First-principles data

1. bare wurtzite ZnO(10-10), ordered monolayer of the carboxylic acid C5H10O2 (R-COOH → RCOO* + H*, R = butyl, H* on a surface anion), molecular coverage 2.98 nm⁻², 1 per periodic cell: rev-vdW-DF2 (remark: not checked against measurements) energy of reaction per attached molecule starting from the unfunctionalised substrate and the gas (negative if downhill) -2.60 eV, area-normalised energy of reaction between the uncoated substrate and the vapour (negative when exothermic) -7.7 eV/nm²
2. clean Ta(110), ordered monolayer of the thiol C11H24S (R-SH → RS* + ½ H2, R = undecyl), molecular coverage 3.72 nm⁻², 2 per periodic cell: r²SCAN+rVV10 on rev-vdW-DF2 geometries (remark: not checked against measurements) energy of reaction per attached molecule starting from the unfunctionalised substrate and the gas (negative if downhill) -3.97 eV, bare-surface work function Φ_0 5.01 eV
3. clean h-La2O3(0001) surface, ordered monolayer of the alcohol C4H10O (R-OH → RO* + H*, R = butyl, H* on a surface anion), molecular coverage 2.99 nm⁻², 2 per periodic cell: r²SCAN+rVV10 on rev-vdW-DF2 geometries (remark: not checked against measurements; includes a rearrangement of the surface) energy of reaction per attached molecule starting from the unfunctionalised substrate and the gas (negative if downhill) -1.59 eV
4. clean Ag(111), ordered monolayer of the alkyne C8H6 (R-C≡CH → RCC* + ½ H2, R = phenyl), molecular coverage 3.97 nm⁻², 2 per periodic cell: rev-vdW-DF2 (remark: not checked against measurements) energy of reaction per attached molecule starting from the unfunctionalised substrate and the gas (negative if downhill) -0.41 eV, area-normalised energy of reaction between the uncoated substrate and the vapour (negative when exothermic) -1.6 eV/nm², bare-surface work function Φ_0 4.80 eV
5. bare Pt(111), ordered monolayer of the phosphonic acid C8H19O3P (R-PO(OH)2 → RPO3* + H2, R = octyl), 5 molecules per nm², 1 per cell: r²SCAN+rVV10 on rev-vdW-DF2 geometries (remark: not checked against measurements) energy of reaction per attached molecule starting from the unfunctionalised substrate and the gas (negative if downhill) -0.63 eV, bare-surface work function Φ_0 5.84 eV
6. bare tetragonal SrTiO3(001), TiO2-ended, ordered monolayer of the sulfonic acid C18H38O3S (R-SO3H → RSO3* + H*, R = octadecyl, H* on a surface anion), molecular coverage 4.95 nm⁻², 3 per periodic cell: BEEF-vdW on rev-vdW-DF2 geometries (remark: not checked against measurements) energy of reaction per attached molecule starting from the unfunctionalised substrate and the gas (negative if downhill) -2.72 eV
7. bare CoSi2(111), ending in a Si-Co-Si trilayer, ordered monolayer of the carboxylic acid C7H6O2 (R-COOH → RCOO* + ½ H2, R = phenyl), molecular coverage 4.1 nm⁻², 2 per periodic cell: r²SCAN+rVV10 on rev-vdW-DF2 geometries (remark: not checked against measurements) energy of reaction per attached molecule starting from the unfunctionalised substrate and the gas (negative if downhill) -1.92 eV, bare-surface work function Φ_0 5.34 eV
8. clean Au(111), ordered monolayer of the carboxylic acid C13H10O2 (R-COOH → RCOO* + ½ H2, R = biphenyl-4-yl), molecular coverage 3.92 nm⁻², 2 per periodic cell: BEEF-vdW on rev-vdW-DF2 geometries (remark: not checked against measurements; without the herringbone reconstruction) energy of reaction per attached molecule starting from the unfunctionalised substrate and the gas (negative if downhill) 0.09 eV, bare-surface work function Φ_0 5.39 eV
9. clean Ir(111), ordered monolayer of the phosphonic acid C6H7O3P (R-PO(OH)2 → RPO3* + H2, R = phenyl), molecular coverage 3.93 nm⁻², 2 per periodic cell: rev-vdW-DF2 (remark: not checked against measurements; a thicker slab probably binds a little more strongly) energy of reaction per attached molecule starting from the unfunctionalised substrate and the gas (negative if downhill) -1.22 eV, area-normalised energy of reaction between the uncoated substrate and the vapour (negative when exothermic) -4.8 eV/nm²
10. hydroxylated monoclinic-phase HfO2 (-111) bearing 2.3/nm² terminal OH and 2.3/nm² bridging OH, ordered monolayer of the silanetriol C4H12O3Si (O-H* + R-Si(OH)3 → O-Si(OH)2R* + H2O, R = butyl), molecular coverage 2.29 nm⁻², 1 per periodic cell: BEEF-vdW on rev-vdW-DF2 geometries (remark: not checked against measurements; the silanes aren't cross-linked; protons moved, so the layer isn't quite the equation's product; includes a rearrangement of the surface) energy of reaction per attached molecule starting from the unfunctionalised substrate and the gas (negative if downhill) -1.41 eV
11. bare RuAl(110) surface, ordered monolayer of the sulfonic acid C10H5F17O3S (R-SO3H → RSO3* + ½ H2, R = 1H,1H,2H,2H-perfluorodecyl), molecular coverage 2.28 nm⁻², 2 per periodic cell: r²SCAN+rVV10 on rev-vdW-DF2 geometries (remark: not checked against measurements; r2SCAN+rVV10's magnetism here may be an artefact) energy of reaction per attached molecule starting from the unfunctionalised substrate and the gas (negative if downhill) -2.48 eV, bare-surface work function Φ_0 4.82 eV
12. bare Nb(110), ordered monolayer of the carboxylic acid C11H5F17O2 (R-COOH → RCOO* + ½ H2, R = 1H,1H,2H,2H-perfluorodecyl), 3.26 molecules per nm², 1 per cell: rev-vdW-DF2 (remark: not checked against measurements; a carboxylate has bent over, and binds through its carbon too) energy of reaction per attached molecule starting from the unfunctionalised substrate and the gas (negative if downhill) -3.98 eV, area-normalised energy of reaction between the uncoated substrate and the vapour (negative when exothermic) -13.0 eV/nm²
13. clean β-Ga2O3(010) slab, ordered monolayer of the thiol C4H10S (R-SH → RS* + H*, R = butyl, H* on a surface anion), molecular coverage 4.37 nm⁻², 3 per periodic cell: rev-vdW-DF2 (remark: not checked against measurements; the uncoated surface has a lower, rebuilt form) energy of reaction per attached molecule starting from the unfunctionalised substrate and the gas (negative if downhill) -2.19 eV, area-normalised energy of reaction between the uncoated substrate and the vapour (negative when exothermic) -9.6 eV/nm²
14. bare GaN(10-10) surface, ordered monolayer of the carboxylic acid C13H10O2 (R-COOH → RCOO* + H*, R = biphenyl-4-yl, H* on a surface anion), molecular coverage 3.04 nm⁻², 1 per periodic cell: rev-vdW-DF2 (remark: not checked against measurements) energy of reaction per attached molecule starting from the unfunctionalised substrate and the gas (negative if downhill) -4.08 eV, area-normalised energy of reaction between the uncoated substrate and the vapour (negative when exothermic) -12.4 eV/nm²
15. clean tetragonal W2N(001) with the β-Mo2N structure, ordered monolayer of the thiol C8H18S (R-SH → RS* + ½ H2, R = octyl), molecular coverage 3.64 nm⁻², 2 per periodic cell: r²SCAN+rVV10 on rev-vdW-DF2 geometries (remark: not checked against measurements; the uncoated surface has a lower, rebuilt form) energy of reaction per attached molecule starting from the unfunctionalised substrate and the gas (negative if downhill) -2.97 eV
16. clean Cu(100), ordered monolayer of C6H6O (R-OH → RO* + ½ H2, R = phenyl), molecular coverage 3.94 nm⁻², 2 per periodic cell: r²SCAN+rVV10 on rev-vdW-DF2 geometries (remark: not checked against measurements) energy of reaction per attached molecule starting from the unfunctionalised substrate and the gas (negative if downhill) -1.09 eV, bare-surface work function Φ_0 4.66 eV